Task: estimate the PBEsol result for Ti2AlB6 (R-3m).
Answer: formation energy from the elements -0.7 eV/atom

Task: estimate the PBEsol result for B1 SrSe.
Answer: ν_H 0.239, longitudinal sound velocity v_l (polycrystalline) 4.288 km/s, transverse wave speed c_T in a polycrystalline solid 2.513 km/s and Debye temperature derived from elastic moduli 268.0 K

Q: What does BLYP give for ScInGaN3 (P3m1) (+2.25% biaxial strain in the (0001) plane, other dimensions held)?
A: The theoretical smallest direct gap is 0.885 eV.

Q: What does LDA give for rock-salt MgO?
A: The stiffness matrix element C44 is 152.3 GPa, the ν_H is 0.187, the longitudinal sound velocity v_l (polycrystalline) is 9.769 km/s, the transverse wave speed c_T in a polycrystalline solid is 6.059 km/s and the Debye temperature derived from elastic moduli is 955.3 K.
Experimentally, it has a C44 of 156.2 GPa (single crystal, ultrasonic), a Poisson's ratio of 0.18 (cubic), a longitudinal speed of sound of 9.707 km/s (rock salt, 300 K, Hill average of single-crystal elastic constants, ultrasonic pulse), a transverse speed of sound of 6.039 km/s (rock salt, 293 K, Hill average of single-crystal constants, resonance) and a Debye temperature of 940 K (periclase, approximate value).

Task: estimate the LDA result for PtCuAl3 (P3m1) (on the lattice of NiCuAl3).
Answer: theoretical energy band gap 0.0 eV

Task: estimate the PBE result for CrB-type NiB ((100) biaxial strain, ε = -2.4%).
Answer: theoretical energy band gap 0.0 eV
When unstrained NiB (Cmcm) is measured, the band gap is 0 eV (metallic, no gap).

Q: What does LDA give for ScYGaN3 (P3m1, trigonal)?
A: The volume per atom is 11 Å3/atom.

Q: What does AM05 give for AgAl3 (I4/mmm, tetragonal)?
A: The volume per atom is 16 Å3/atom.

Q: What does PBEsol give for chalcopyrite LiInTe2 (I-42d, tetragonal)?
A: The volume per atom is 32 Å3/atom.

Task: estimate the PBEsol result for AlB2-type VB2.
Answer: bulk elastic modulus 300 GPa
Experimentally, it has a bulk modulus of 286 GPa.

Task: estimate the r2SCANh result for BaMg2P2 (P-3m1, trigonal) (cell parameters taken from BaCd2P2).
Answer: theoretical smallest direct gap 2.660 eV

Q: What does RPBE give for zinc-blende ZnO ((111) biaxial strain, ε = +3%)?
A: The theoretical smallest direct gap is 0.536 eV.
Experiment gives unstrained ZnO (zinc blende, F-43m) a band gap of 3.27 eV.

Task: estimate the PET-MAD-S 1.6 (machine-learned potential) result for D022 NbAl3 ([110] axis strained uniaxially by -2%) (remark: without LO-TO splitting).
Answer: maximum zone-center phonon frequency (no LO-TO splitting) 385 cm⁻¹

Task: estimate the PBEsol result for rock-salt ZrN (Fm-3m, cubic) ((001) biaxial strain, ε = +1.2%).
Answer: density 7.270 g/cm^3, average distance from each atom to its closest neighbor 2.265 Å, minimum distance from N to its nearest neighbors 2.265 Å, maximum first-shell N–neighbour separation r_max 2.303 Å and out-of-plane strain normal to (001) -0.477 %
When unstrained ZrN (rocksalt, Fm-3m) is measured, the density is 7.3 g/cm³ (X-ray density).

Task: estimate the LDA result for Cu3Au-type Ni3Sn (remark: doubtful: the average over energy may be far from the value at the Fermi level itself, and can even change the other way).
Answer: N(E) within ~0.2 eV of E_F 0.659 states/eV per atom

Task: estimate the PBEsol result for Cu2O (Pn-3m) (+0.5% uniaxial strain along [001]).
Answer: density 6.268 g/cm^3, average distance from each atom to its closest neighbor 1.833 Å, minimum distance from O to its nearest neighbors 1.833 Å, maximum first-shell O–neighbour separation r_max 1.833 Å and mean lateral strain ε_lat -0.234 %
Experiment gives unstrained Cu2O (cuprite, Pn-3m) a density of 6.1 g/cm³ (specific gravity).